Simulation summary

Task: estimate the DFT-LDA result for Cd substituting for Ga (site 6 of 6) in In2Ga6P7As (R3m) (1 in 18) (remark: doubtful: it includes the strain energy of another functional's geometry).
Answer: substitutional energy 1.43 eV

Q: What does r2SCAN+SOC give for Au on the Ge site (AuGe) in orthorhombic copper germanium selenide (1 out of 5) (remark: doubtful: it includes the strain energy of another functional's geometry)?
A: The substitutional energy is 0.85 eV.

Q: What does vdW-DF3-opt1 give for Sb on the Sn site (SbSn) (site 1 of 3) in monoclinic Pb4Sn3S5Se2 (Cm) (1 out of 9) (remark: doubtful: it includes the strain energy of another functional's geometry)?
A: The substitutional energy is 1.03 eV.

Q: What does rVV10 give for As on the Te site (AsTe) (site 1 of 2) in hexagonal titanium ditelluride (TiTe2) (P63mc) (1 out of 16)?
A: The substitutional energy is 0.65 eV.

Q: What does DFT (PBEsol) give for Sr substituting for Ca in Ca2RhAgN (P4/mmm) (1 in 12)?
A: The substitutional energy is 0.29 eV.

Q: What does r2SCAN+SOC give for Lu on the In site (LuIn) in NaCl-type indium monotelluride (1 out of 16) (remark: doubtful: it includes the strain energy of another functional's geometry)?
A: The substitutional energy is -2.24 eV.

Task: estimate the TM result for Cu on the Pt site (CuPt) (next to 3 Al and 5 Ru) in monoclinic Ru3Pt4NiAl4 (Cm) (1 out of 12) (remark: doubtful: it includes the strain energy of another functional's geometry).
Answer: substitutional energy 1.15 eV

Q: What does hybrid DFT (HSE06) give for I on the Se site (ISe) in monoclinic Cd5Se2Te3 (Cm) (1 out of 6) (remark: doubtful: it includes the strain energy of another functional's geometry)?
A: The substitutional energy is 1.32 eV.

Q: What does SevenNet-l3i5 (machine-learned potential) give for S substituting for As in MgZnSn2As4 (I-4) (1 in 16)?
A: The substitutional energy is -0.69 eV.

Task: estimate the DFT (PBEsol) result for F substituting for O (site 1 of 2) in Ba2Ir3O9 (I23) (1 in 18).
Answer: substitutional energy -0.94 eV

Task: estimate the DFT-LDA result for Co substituting for Ir in Ti6IrPd (Pm-3) (1 in 4) (remark: doubtful: it includes the strain energy of another functional's geometry).
Answer: substitutional energy 1.74 eV

Q: What does MS-PBEl give for Bi on the Te site (BiTe) (site 2 of 2) in monoclinic Pt3SSe3Te2 (Cm) (1 out of 12) (remark: doubtful: it includes the strain energy of another functional's geometry)?
A: The substitutional energy is 0.27 eV.